{"compound": "Ag2IrF6", "space_group": "P-31m", "system": "cobalt replacing silver (Co_Ag), substitution level 1/6", "method": "N12", "density of states within about 0.4 eV of the Fermi level [states/eV per atom]": 0.634, "spin polarisation near the Fermi level [%]": -45.65, "net spin moment of the cell [μB]": 5, "largest spin moment on one atom [μB]": 2.588}
{"compound": "Y6GeTe3Se2", "space_group": "C2/m", "method": "BEEF-vdW", "density of states within about 0.4 eV of the Fermi level [states/eV per atom]": 0.424}
{"compound": "Ta5WAl2C4", "space_group": "P-3m1", "method": "N12", "density of states within about 0.4 eV of the Fermi level [states/eV per atom]": 0.318}
{"compound": "MoOI2Cl2", "space_group": "P1", "method": "revTPSS", "density of states within about 0.4 eV of the Fermi level [states/eV per atom]": 0.347}
{"compound": "In4N2PAs", "space_group": "P3m1", "system": "neutral vacancy on the nitrogen sublattice (V_N) (site 2 of 2), 32 atoms per supercell", "method": "OFR2", "density of states within about 0.4 eV of the Fermi level [states/eV per atom]": 0.159}
{"compound": "W2Co3Pt4", "space_group": "C2/m", "method": "DFT-HSE06", "remark": "doubtful: the cell isn't fully relaxed", "density of states within about 0.4 eV of the Fermi level [states/eV per atom]": 0.399, "spin polarisation near the Fermi level [%]": 9.90, "largest spin moment on one atom [μB]": 2.244}
{"compound": "ScIrSn", "space_group": "P4/nmm", "method": "rVV10", "density of states within about 0.4 eV of the Fermi level [states/eV per atom]": 0.401}
{"compound": "Mo2Ru3Si3Ge2", "space_group": "P2/m", "system": "neutral vacancy on the silicon sublattice (V_Si) (next to 2 Ge, 2 Mo, 6 Ru and 4 Si), 30 atoms per supercell", "method": "DFT-HSE06", "density of states within about 0.4 eV of the Fermi level [states/eV per atom]": 0.384}
{"compound": "NbCr4Ga", "space_group": "F-43m", "system": "neutral chromium on the gallium site (Cr_Ga), 24 atoms per supercell", "method": "DFT-HSE06", "density of states within about 0.4 eV of the Fermi level [states/eV per atom]": 0.469, "spin polarisation near the Fermi level [%]": 15.82, "net spin moment of the cell [μB]": 3.041, "largest spin moment on one atom [μB]": 3.344}
{"compound": "Ca5Mg", "space_group": "P-6m2", "method": "DFT-r2SCAN", "density of states within about 0.4 eV of the Fermi level [states/eV per atom]": 1.117}
{"compound": "Pt2SnSb3", "space_group": "Pm", "method": "DFT-r2SCAN", "density of states within about 0.4 eV of the Fermi level [states/eV per atom]": 0.264}
{"compound": "PtSbSe", "space_group": "P213", "method": "DFT-r2SCAN", "density of states within about 0.4 eV of the Fermi level [states/eV per atom]": 0.404}